Computed values

PBEsol predicts that tetragonal Ba₂ZrSnO₆ (P4/mmm, No. 123) ([001] axis strained uniaxially by -1.5%) has a lattice constant a of 4.180 Å, a lattice constant c of 8.136 Å, a density of 6.782 g/cm³, a mean distance to the nearest neighbour of 2.226 Å, a shortest distance from Zr to its first shell of neighbours of 2.053 Å and a longest distance from Zr to its first shell of neighbours of 2.090 Å.